DFT results

In3Al3AsSb5 [Pmm2] by PBEsol → hole mass (harmonic mean over directions) 0.076 m_e